Calculated properties

Q: What does rev-vdW-DF2 give for CHCHCO on the (0001) surface of ruthenium?
A: The minimum bond length from adsorbed-species carbon to surface ruthenium is 2.04 angstrom, the minimum bond length from adsorbed-species oxygen to surface ruthenium is 2.09 angstrom, the longest C–H bond in the adsorbed species is 1.13 angstrom, the largest C-C bond length inside the adsorbate is 1.45 angstrom and the C-O bond length of the adsorbed species is 1.31 angstrom.

Q: What does rev-vdW-DF2 give for CH₂OH on CsCl-structured RuSi(110), mixed Ru/Si termination?
A: The minimum bond length from adsorbed-species carbon to surface ruthenium is 2.16 angstrom, the minimum bond length from adsorbed-species oxygen to surface ruthenium is 2.29 angstrom, the C-H bond length of the adsorbed species is 1.10 angstrom, the C-O bond length of the adsorbed species is 1.49 angstrom and the O-H bond length of the adsorbed species is 0.98 angstrom.